ZnBeSi₂N₄ [I-4] by r²SCANh => net magnetization 0.00 μ_B/atom
LiTi₆N₈ (lithium titanium nitride) [Fm-3m] by DFT-r2SCAN => shear modulus μ 201 GPa, tensile modulus 483 GPa
NiPtO₃ (nickel platinum oxide) [P2₁/c] by DFT-HSE06 => calculated band gap E_g 3.09 eV
Mg₂MnPd₃Te₃ (magnesium manganese palladium telluride) [Imm2], double counting: fixed, bands: r2scan, kelvin: 600 by r²SCAN+DMFT at 600 K with no U on the anions and a fixed double counting => resistivity change with the assumed scattering rate scaled by 0.1 65 %
VO (vanadium oxide) [Pbcm] by DFT-HSE06 => calculated minimum vertical gap between the valence and conduction bands 3.50 eV
SnGeTeS [R3m] by HSE06 with spin-orbit coupling => fraction of the CBM spin texture along a single axis (HSE06) 61 %, CB-edge spin splitting Δ_c from HSE06 34 meV, HSE06+SOC band gap 0.48 eV, fraction of the valence-band-edge spin texture along a single axis (HSE06) 50 %, HSE06 spin-splitting energy ΔE at the VBM 275 meV, coefficient of the k-linear term in the valence-band-edge spin splitting calculated with HSE06 1.71 eV Å
MgTeS₃ [P6₃] by r²SCAN+rVV10 => static dielectric constant 11.9
Li3MgSi4 [C2] by DFT-r2SCAN => ΔE_f -0.11 eV atom⁻¹